β-germanium nitride (P63/m) by DFT (LDA) => calculated widest gap near the Fermi level 1.873 eV, calculated gap between filled and empty levels 1.873 eV
β-silicon nitride, neutral native nitrogen interstitial (N(i)), 28 atoms per supercell by HSE06@PBE (remark: doubtful) => calculated widest gap near the Fermi level 2.226 eV; vs observed: undoped Si3N4 (amorphous): band gap 5.0 eV (approximate value)
tantalum pentoxide (Ta2O5) (Pbam) by DFT-PBEsol => calculated widest gap near the Fermi level 2.884 eV, calculated gap between filled and empty levels 2.884 eV; vs observed: Ta2O5 (phase not stated): band gap 4.2 eV (300 K)
yttrium scandium indium nitride (YScInN3) (P3m1) by DFT-PBE => calculated widest gap near the Fermi level 1.191 eV, calculated gap between filled and empty levels 1.191 eV
indium gallium aluminum oxide (In2GaAlO6) (P-6m2), neutral native oxygen interstitial (O(i)), 30 atoms per supercell by DFT-PBEsol => calculated widest gap near the Fermi level 2.067 eV, calculated gap between filled and empty levels 2.067 eV
boron antimonide (BSb) (F-43m), substitutional carbon impurity at the boron site (C(B)), 1 out of 27 by DFT (LDA) => calculated widest gap near the Fermi level 0.367 eV, calculated gap between filled and empty levels 0.000 eV
Cd4TeSe3 (P-43m), neutral tellurium vacancy (V(Te)), 32 atoms per supercell by HSE06@PBE => calculated widest gap near the Fermi level 1.886 eV, calculated gap between filled and empty levels 1.886 eV
α-CdSO4 (Pmn21), H substituting for O (site 3 of 3), 1 in 16 by DFT (LDA) => calculated widest gap near the Fermi level 2.300 eV, calculated gap between filled and empty levels 0.000 eV